compound, space group, theory, result
MgZn14Ga, Amm2, r2SCAN, Ga quadrupolar coupling constant CQ (absolute value) 33.9 MHz; highest Ga NQR frequency 18.4 MHz
C₆H₁₈Cl₄MnN₂, "P2₁/c, no. 14", r2SCAN+rVV10, Mn quadrupolar coupling constant CQ (absolute value) 21.6 MHz; highest Mn NQR frequency 6.36 MHz
BeZnSe₂, "I4̄2d, no. 122", r2SCAN, Be quadrupolar coupling constant CQ (absolute value) 0.041 MHz; highest Be NQR frequency 0.021 MHz; Se-site Vzz -1.38 ×10²¹ V/m²; ηQ(Se) 0.12
InTi₂ScN, "P4/mmm, no. 123", r2SCAN, Ti quadrupolar coupling constant CQ (absolute value) 48.4 MHz; highest Ti NQR frequency 10.3 MHz; In-site Vzz 1.98 ×10²¹ V/m²; ηQ(In) 0.30; In quadrupolar coupling constant CQ (absolute value) 36.9 MHz; highest In NQR frequency 6.10 MHz
La2Ir4CuSi3, P-4m2, r2SCAN, Cu quadrupolar coupling constant CQ (absolute value) 5.64 MHz; highest Cu NQR frequency 2.82 MHz
In₂Pd₉La, "P4/mmm, no. 123", r2SCAN, In quadrupolar coupling constant CQ (absolute value) 20.5 MHz; highest In NQR frequency 3.42 MHz
AuTiSc₂N, "P4/mmm, no. 123", r2SCAN, Ti quadrupolar coupling constant CQ (absolute value) 60.3 MHz; highest Ti NQR frequency 12.9 MHz; N-site Vzz -0.45 ×10²¹ V/m²; ηQ(N) 0.00; N quadrupolar coupling constant CQ (absolute value) 0.222 MHz; highest N NQR frequency 0.166 MHz
SbAsF₈, "P2₁/m, no. 11", r2SCAN+rVV10, As quadrupolar coupling constant CQ (absolute value) 233 MHz; highest As NQR frequency 132 MHz
NiCaSb, "Pnma, no. 62", r2SCAN, Ni quadrupolar coupling constant CQ (absolute value) 9.72 MHz; highest Ni NQR frequency 5.14 MHz; Sb-site Vzz 7.53 ×10²¹ V/m²; ηQ(Sb) 0.20; Sb quadrupolar coupling constant CQ (absolute value) 98.8 MHz; highest Sb NQR frequency 29.4 MHz
rhombohedral NaAsF6, R-3, r2SCAN, As quadrupolar coupling constant CQ (absolute value) 2.03 MHz; highest As NQR frequency 1.01 MHz; F-site Vzz 19.9 ×10²¹ V/m²; ηQ(F) 0.04
AlIn₂AsSe₃, "Cm, no. 8", r2SCAN+rVV10, As quadrupolar coupling constant CQ (absolute value) 59.3 MHz; highest As NQR frequency 32.1 MHz
C24H22Cl2CoN6O2, P-1, r2SCAN+rVV10, O quadrupolar coupling constant CQ (absolute value) 9.21 MHz; highest O NQR frequency 2.73 MHz; Cl-site Vzz 7.54 ×10²¹ V/m²; ηQ(Cl) 0.35; Cl quadrupolar coupling constant CQ (absolute value) 14.9 MHz; highest Cl NQR frequency 7.61 MHz
Zr₂BaS₄, "Cmcm, no. 63", r2SCAN, Zr quadrupolar coupling constant CQ (absolute value) 14.5 MHz; highest Zr NQR frequency 3.99 MHz
In₂Cu₄MgSc, "P4/mmm, no. 123", r2SCAN, Mg quadrupolar coupling constant CQ (absolute value) 0.830 MHz; highest Mg NQR frequency 0.249 MHz; Cu-site Vzz -0.25 ×10²¹ V/m²; ηQ(Cu) 0.90; Cu quadrupolar coupling constant CQ (absolute value) 1.31 MHz; highest Cu NQR frequency 0.737 MHz
CuBaSi₂As₃, "Pnma, no. 62", r2SCAN, Cu quadrupolar coupling constant CQ (absolute value) 29.1 MHz; highest Cu NQR frequency 14.6 MHz; Si-site Vzz -2.42 ×10²¹ V/m²; ηQ(Si) 0.26
AuLaAsO, "P4/nmm, no. 129", r2SCAN, As quadrupolar coupling constant CQ (absolute value) 42.4 MHz; highest As NQR frequency 21.2 MHz; O-site Vzz 0.48 ×10²¹ V/m²; ηQ(O) 0.00; O quadrupolar coupling constant CQ (absolute value) 0.297 MHz; highest O NQR frequency 0.089 MHz
AuBiS₂, "R3̄m, no. 166", r2SCAN+rVV10, S quadrupolar coupling constant CQ (absolute value) 6.98 MHz; highest S NQR frequency 3.49 MHz
Ga₃Rh₂RuMg₃, "P6̄2m, no. 189", r2SCAN, Ga quadrupolar coupling constant CQ (absolute value) 31.9 MHz; highest Ga NQR frequency 17.3 MHz
CrScTe₄, "Imma, no. 74", r2SCAN+rVV10, Cr quadrupolar coupling constant CQ (absolute value) 4.64 MHz; highest Cr NQR frequency 2.44 MHz
Co2Pd9Cu, P4/mmm, r2SCAN, Cu quadrupolar coupling constant CQ (absolute value) 1.34 MHz; highest Cu NQR frequency 0.671 MHz
Ti2VGaC, P4/mmm, r2SCAN, V quadrupolar coupling constant CQ (absolute value) 18.0 MHz; highest V NQR frequency 3.85 MHz; Ga-site Vzz -0.47 ×10²¹ V/m²; ηQ(Ga) 0.00; Ga quadrupolar coupling constant CQ (absolute value) 1.95 MHz; highest Ga NQR frequency 0.975 MHz
Rh₄NiNb₄, "I4/mmm, no. 139", r2SCAN, Ni quadrupolar coupling constant CQ (absolute value) 1.41 MHz; highest Ni NQR frequency 0.705 MHz; Rh-site Vzz -4.24 ×10²¹ V/m²; ηQ(Rh) 0.30
ZnCuTi₆, "P4/mmm, no. 123", r2SCAN, Zn quadrupolar coupling constant CQ (absolute value) 0.320 MHz; highest Zn NQR frequency 0.095 MHz
MoVEu₂O₆, "P1̄, no. 2", r2SCAN+U, Mo quadrupolar coupling constant CQ (absolute value) 4.20 MHz; highest Mo NQR frequency 1.22 MHz